We ran r2SCAN+D3(BJ) on C9H3Cl2NO2S (C2/c) (remark: doubtful) and found that its hole mass (harmonic mean over directions) is 5.571 m_e.
We ran r2SCAN+D3(BJ) on TePCl (P3m1) and found that its hole mass (harmonic mean over directions) is 0.847 m_e, its shear modulus (Hill average) is 22.48 GPa, its Young's modulus (Hill average) is 55.72 GPa, its elastic constant C11 is 97.66 GPa and its elastic constant C12 is 21.98 GPa.
We ran PBEsol on KTlBa2Br6 (R3) (remark: doubtful: two programs disagree under PBEsol) and found that its hole mass (harmonic mean over directions) is 8.287 m_e.
We ran PBEsol on KGaGeO4 (I-4) (remark: doubtful) and found that its hole mass (harmonic mean over directions) is 4.121 m_e.
When PbCd4S5 (R3m) is calculated with r²SCAN, the hole mass (harmonic mean over directions) is 1.221 m_e.
We ran r2SCAN+D3(BJ) on Si2HCl5 (P21/c) (pressure: 0.5 GPa) and found that its hole mass (harmonic mean over directions) is 2.637 m_e.
When C14H14Cl2HgN2O (P-1) is calculated with PBEsol+D3(BJ) (remark: doubtful), the hole mass (harmonic mean over directions) is 3.274 m_e.
When CH2ClI (Pna21) is calculated with rVV10, the hole mass (harmonic mean over directions) is 2.668 m_e.